Computed values

Compound	Space group	Case	Theory	Remark	Heat of solution of iridium (references: bulk Ir, diamond-phase carbon) [eV]
Ti2AlC	P63/mmc	Ir on C's site	PBEsol on r2SCAN geometries	not checked against measurements	5.09